DFT results

compound; symmetry; system; method; remark; result
rhombohedral CoPd (11-20); No. 166; 9.4 Å film; optB86b-vdW; doubtful: it includes the strain energy of another functional's geometry; surface energy 2.06 J/m2
Rh2O3(II)-type Al2O3 (100); -; 14.2 Å film; r2SCAN; -; ionization energy 6.41 eV
TaWO4; I41md; (110) surface, 9.8 Å film; PBEsol; -; surface energy 1.45 J/m2
MoSSe; -; sheet; HSE06@PBE; -; electron affinity 3.73 eV